Computed values

Formula & Symmetry & Method & Remark & Magnetic moment [μB/atom] \\
\hline
ScI2 & P-3m1 & r2SCAN+rVV10 & the magnetic order is undecided & 0.00 \\
Mg2RhAs & Fm-3m & PBEsol & - & 0.00 \\
Na2Tl2SiSe4 & P21212, No. 18 & r2SCAN+rVV10 & - & 0.00 \\
HoMgSn & I4/mmm, No. 139 & r2SCAN & 4f moments left out & 0.00 \\
Heusler LiNi2Ge & Fm-3m & r2SCAN & - & 0.00 \\
K2ZrP2 & Ibam, No. 72 & r2SCAN+rVV10 & - & 0.00 \\
Sm2Au2Cd & P4/mbm & r2SCAN & 4f moments left out & 0.00 \\
BaCdIn3 & I-4m2, No. 119 & r2SCAN & - & 0.00 \\
PI3 & R-3 & r2SCAN+rVV10 & - & 0.00 \\
ScHfC2 & R-3m, No. 166 & r2SCAN & - & 0.00 \\
KNaSO4 & Cmcm, No. 63 & r2SCAN & - & 0.00 \\
Y(NH2)3 & P21/c, No. 14 & r2SCAN+D3 & - & 0.00 \\
NbNi2Si2 & I4/mmm, No. 139 & PBE & - & 0.00 \\
Ca3Ru(CN)4 & P-1 & r2SCAN+rVV10 & - & 0.00 \\
CsTlSO4 & P-3m1, No. 164 & r2SCAN+rVV10 & - & 0.00 \\
PbCN2 & C2/m & r2SCAN & - & 0.00 \\
cristobalite-like BPO4 & - & r2SCAN & - & 0.00 \\
K2SnO2 & Pbcn, No. 60 & r2SCAN & - & 0.00 \\
AgZnScS3 & R3m, No. 160 & PBEsol & - & 0.00 \\
Lu(BF4)F2 & P21/m & r2SCAN & - & 0.00 \\
La2SnSe4 & I212121 & r2SCAN+rVV10 & - & 0.00 \\
LiHg2S2I & Cmc21, No. 36 & r2SCAN & - & 0.00 \\
LiSnI3 & Imm2, No. 44 & r2SCAN+rVV10 & - & 0.00 \\
CsIrF6 & R-3 & r2SCAN & - & 0.00 \\
TaRuGe & Pnma, No. 62 & r2SCAN & - & 0.00 \\
PbSiO4 & I41/amd, No. 141 & r2SCAN & - & 0.00 \\
La3NiN & Pnma, No. 62 & r2SCAN & - & 0.00 \\
GaAlSe3 & Cmc21, No. 36 & HSE06+D3 & - & 0.00 \\
Pb3Zn4S4 & P3m1, No. 156 & PBEsol & - & 0.00 \\
CoScO3 & R3c, No. 161 & r2SCAN & - & 0.00 \\
Pb2DyTaO6 & C2/c, No. 15 & r2SCAN & 4f moments left out & 0.00 \\
LiPtSi4 & I4/mcm, No. 140 & r2SCAN & - & 0.00 \\